Simulation summary

Q: What does MACE-MPA-0 (machine-learned potential) give for oxygen on the nitrogen site (site 4 of 4) in Ti2ZrN3 (space group P-3m1) (substitution level 1/24)?
A: The substitution energy E_sub is -1.63 eV.

Task: estimate the r²SCAN result for Mg substituting for In (site 5 of 5) in In5SnSb3Te (space group P1) (1 in 15).
Answer: substitution energy E_sub -0.10 eV

Task: estimate the optB88-vdW result for arsenic on the germanium site (4-fold site) in ordered CaPd2Sn0.5Ge1.5 (space group P-4m2) (substitution level 1/12) (remark: doubtful: it includes the strain energy of another functional's geometry).
Answer: substitution energy E_sub -0.07 eV

Q: What does PET-MAD-S 1.6+D3(BJ) (machine-learned potential) give for zinc on the aluminum site (site 1 of 2) in Al2Ga3BAs6 (space group P1) (substitution level 1/4)?
A: The substitution energy E_sub is 0.86 eV.

Task: estimate the LAK result for tin on the vanadium site in VTaO5 (space group P4/nmm) (substitution level 1/4) (remark: doubtful: it includes the strain energy of another functional's geometry).
Answer: substitution energy E_sub 5.88 eV

Q: What does r²SCAN give for Al substituting for Ge (site 1 of 6) in Ge3Si (space group R3m) (1 in 24)?
A: The substitution energy E_sub is 0.35 eV.

Task: estimate the r2SCAN+rVV10+SOC result for In substituting for Pb (next to 3 S and 3 Te) in Pb7S2Te5 (space group P-1) (1 in 14).
Answer: substitution energy E_sub 0.18 eV

Task: estimate the AM05 result for molybdenum on the hafnium site in Al2Cu4HfCa (space group P-6m2) (substitution level 1/4) (remark: doubtful: it includes the strain energy of another functional's geometry).
Answer: substitution energy E_sub 1.71 eV

Task: estimate the HSE result for Ca substituting for Lu in Lu2Sn2O7 (space group Fd-3m) (1 in 8) (remark: doubtful: it includes the strain energy of another functional's geometry).
Answer: substitution energy E_sub 4.57 eV

Q: What does r²SCAN give for Fe substituting for Al in CoPtNiAl (space group Cm) (1 in 9)?
A: The substitution energy E_sub is 0.37 eV.

Q: What does GGA-PBEsol give for carbon on the nitrogen site in TiZrN (space group Pmmn) (substitution level 1/8)?
A: The substitution energy E_sub is 1.96 eV.

Task: estimate the PET-OMAD-S (machine-learned potential) result for molybdenum on the vanadium site in Ir3VY2 (space group R-3m) (substitution level 1/4).
Answer: substitution energy E_sub 0.53 eV

Q: What does GGA-PBEsol give for iron on the gallium site (next to 4 N) in AlGa2N2P (space group P3m1) (substitution level 1/8)?
A: The substitution energy E_sub is 1.47 eV.

Task: estimate the rev-vdW-DF2 result for rhodium on the iridium site in α-IrLi2O3 (space group C2/m) (substitution level 1/6) (remark: doubtful: it includes the strain energy of another functional's geometry).
Answer: substitution energy E_sub -0.15 eV

Task: estimate the GGA-PBEsol result for lead on the bismuth site in Bi2AuPd3Sb6 (space group R-3) (substitution level 1/8).
Answer: substitution energy E_sub 0.20 eV

Task: estimate the r²SCAN result for As substituting for P in SrFe2P4 (space group I4/mmm) (1 in 16).
Answer: substitution energy E_sub 0.69 eV

Q: What does HSE give for sulfur on the selenium site in NiY5Se4 (space group I4/m) (substitution level 1/12)?
A: The substitution energy E_sub is -0.39 eV.

Task: estimate the HSE result for palladium on the iridium site in IrCuLaGe2 (space group I-4m2) (substitution level 1/5).
Answer: substitution energy E_sub -0.69 eV

Task: estimate the GGA-PBEsol result for antimony on the selenium site in ordered Mg0.75Cd0.25Se (space group P-43m) (substitution level 1/16).
Answer: substitution energy E_sub 3.22 eV

Task: estimate the HSE result for iron on the silver site in wurtz-stannite CdAg2GeS4 (substitution level 1/8) (remark: doubtful: it includes the strain energy of another functional's geometry).
Answer: substitution energy E_sub 0.14 eV

Task: estimate the r2SCAN+rVV10 result for chromium on the nickel site in Ni2GeO4 (space group Fd-3m) (substitution level 1/8) (remark: doubtful: it includes the strain energy of another functional's geometry).
Answer: substitution energy E_sub -0.94 eV

Task: estimate the r²SCAN result for Sn substituting for Ir in A15 V3Ir (space group Pm-3n) (1 in 8).
Answer: substitution energy E_sub 2.32 eV

Q: What does GGA-PBEsol give for lead on the bismuth site (site 1 of 2) in rhombohedral BiBaO3 (substitution level 1/6)?
A: The substitution energy E_sub is 0.59 eV.

Task: estimate the r²SCAN result for indium on the zinc site in ilmenite-type ZnSiO3 (substitution level 1/8).
Answer: substitution energy E_sub 2.91 eV

Q: What does GGA-PBEsol give for Ga substituting for Fe in L12 Ni3Fe (space group Pm-3m) (1 in 8)?
A: The substitution energy E_sub is -0.95 eV.

Q: What does r²SCAN give for germanium on the gallium site (site 1 of 3) in Ga3In3As2Sb4 (space group Pmm2) (substitution level 1/6) (remark: doubtful)?
A: The substitution energy E_sub is 1.05 eV.

Task: estimate the r²SCAN result for antimony on the phosphorus site in Ti4CP2N (space group P-3m1) (substitution level 1/8).
Answer: substitution energy E_sub 2.42 eV

Q: What does GGA-PBEsol give for Si substituting for Ga (site 5 of 5) in Ga5AlN3As3 (space group P3m1) (1 in 15)?
A: The substitution energy E_sub is -0.07 eV.

Q: What does r²SCAN give for S substituting for Se in Ba2Ag2SeTeF2 (space group P4mm) (1 in 4)?
A: The substitution energy E_sub is 0.06 eV.

Task: estimate the r²SCAN result for Na substituting for Cd in Cd2GeAs4 (space group Pnma) (1 in 8).
Answer: substitution energy E_sub -0.09 eV

Q: What does GGA-PBEsol give for zinc on the gallium site in GaMgCa6 (space group C2/m) (substitution level 1/4)?
A: The substitution energy E_sub is 0.67 eV.

Task: estimate the HSE result for Hf substituting for Sc in CaScSn6 (space group P4/mmm) (1 in 4).
Answer: substitution energy E_sub 1.22 eV